Simulation summary

Calculations on the reaction Sc (adatom) + Ga (top layer) → Sc (top layer) + Ga (adatom) (incorporation of an adatom) on clean GaN (10-10) (1.32 nm² cell) with r²SCAN+rVV10 yield a Bader charge of the Sc atom (as an adatom) of 1.46 e and a Bader charge of the Sc atom (in the top layer) of 1.89 e.
With r²SCAN+rVV10, we obtain for a top Sc atom (originally bonded to 5 F) carrying 1 acac (the surface has 1 F fewer) on ScF3(100) surface at its five-coordinated site (1.62 nm² cell) a Bader atomic charge of Sc of 2.27 e, an overall QTAIM (Bader) charge of the ligands of -0.61 e, an outward displacement Δz of the scandium atom of 0.08 Å, a smallest bond length linking the scandium atom to the surface of 2.02 Å and a no. of Sc-surface bonds left of 5.
With DFT (r2SCAN), we obtain for Sc on Zn's site in wurtzite ZnO [P63mc] a Q_Bader(Sc), q = +1 of 2.03 e.
Calculations on scandium incorporated on the silicon sublattice in 4H-SiC [P6_3mc, #186] (on the 2a site with 4 C neighbours at a mean 1.88 Å) with DFT (r2SCAN) yield a Q_Bader(Sc), q = -1 of 1.74 e.
Calculations on Sc on Hf's site in HfO2 [P42/nmc] with DFT (r2SCAN) yield a Q_Bader(Sc), q = +1 of 2.13 e and a Q_Bader(Sc), q = -1 of 2.13 e.
With DFT (r2SCAN), we obtain for scandium incorporated on the silicon sublattice in sinoite (Si2ON2) a Q_Bader(Sc), q = -1 of 1.97 e and a Q_Bader(Sc), q = -3 of 1.89 e.
With r²SCAN+rVV10, we obtain for a neutral Sc atom on Al's site in clean AlN (10-10) (1.23 nm² cell) a Bader charge of the Sc atom (in the top atomic layer) of 1.87 e, a Bader charge of the Sc atom (in the second atomic layer) of 1.88 e, a Bader charge of the Sc atom (in the third atomic layer) of 1.88 e, a Bader charge of the Sc atom (in the fourth atomic layer) of 1.88 e and a Bader charge of the Sc atom (in the sixth atomic layer) of 1.88 e.
With DFT (r2SCAN), we obtain for scandium incorporated on the silicon sublattice in α-quartz SiO2 (remark: this charge state isn't settled) a Q_Bader(Sc), q = +2 of 2.12 e and a Q_Bader(Sc), q = -1 of 2.10 e.
Calculations on scandium incorporated on the gallium sublattice in GaN with DFT (r2SCAN) yield a Q_Bader(Sc), q = 0 of 1.89 e.
With DFT (r2SCAN), we obtain for Sc on In's site in ZnInGaO4 [R3m] a Q_Bader(Sc), q = 0 of 2.14 e.
Calculations on scandium incorporated on the gallium sublattice in corundum-type Ga2O3 with DFT (r2SCAN) yield a Q_Bader(Sc), q = 0 of 2.10 e.